Computed values

We ran DFT (r2SCAN) on CrNi4Zn3 (P4/mmm, tetragonal) (remark: metallic, and in good metals electrons carry most of the heat) and found that its bulk over shear modulus is 2.25, its longitudinal sound speed is 5.51 km/s, its transverse sound speed is 2.91 km/s, its mean sound speed is 3.26 km/s, its Debye temperature is 428 K and its minimum lattice thermal conductivity is 1.2 W/(m K).

When Mn3F8 (Cc, monoclinic) is calculated with r²SCAN+U+rVV10, the bulk over shear modulus is 1.85, the longitudinal sound speed is 3.74 km/s, the transverse sound speed is 2.09 km/s, the mean sound speed is 2.33 km/s, the Debye temperature is 294 K and the minimum lattice thermal conductivity is 0.79 W/(m K).

When ZnBeSe2 (Cm, monoclinic) is calculated with DFT (r2SCAN), the bulk over shear modulus is 1.81, the longitudinal sound speed is 5.05 km/s, the transverse sound speed is 2.85 km/s, the mean sound speed is 3.17 km/s, the Debye temperature is 348 K and the minimum lattice thermal conductivity is 0.81 W/(m K).

We ran DFT (r2SCAN) on Zr3Pd4Sb4 (Pm, monoclinic) (remark: metallic, and in good metals electrons carry most of the heat) and found that its bulk over shear modulus is 2.69, its longitudinal sound speed is 4.46 km/s, its transverse sound speed is 2.22 km/s, its mean sound speed is 2.50 km/s, its Debye temperature is 269 K and its minimum lattice thermal conductivity is 0.65 W/(m K).